Simulation summary

At the harmonic transition-state theory on r2SCAN+rVV10//rev-vdW-DF2 level, Si₂H₆* → 2 SiH₃* at the Si-terminated NiSi₂(111) surface covered beforehand by 1.7 PF₃ per square nanometre (1.15 nm² cell) (remark: the same calculation in rev-vdW-DF2 missed its lab check on clean surfaces' barriers; only an estimate, as no saddle converged) shows a lg(k_fwd/s⁻¹) at 200 °C of 3.9, a lg(k_fwd/s⁻¹) at 300 °C of 5.2, a lg(k_fwd/s⁻¹) at 400 °C of 6.2 and a log10 of the reactive sticking coefficient at 300 °C, neglecting site blocking by the layer of -6.7.
At the harmonic transition-state theory on optB88-vdW//rev-vdW-DF2 level, RuCl₄* + AlH₂* → AlH₂Cl* + RuCl₃* on RuAl(110) (Al/Ru termination) (remark: the same calculation in rev-vdW-DF2 missed its lab check on barriers; further bonds break past the saddle) shows a log10 of the site-normalized forward rate constant in s⁻¹ at unit coverages, 200 °C of 4.2, a log10 of the site-normalized forward rate constant in s⁻¹ at unit coverages, 300 °C of 5.7, a log10 of the site-normalized forward rate constant in s⁻¹ at unit coverages, 400 °C of 6.8 and a log10 of the reverse rate constant in s⁻¹ at 300 °C, per site at unit coverages of 1.0.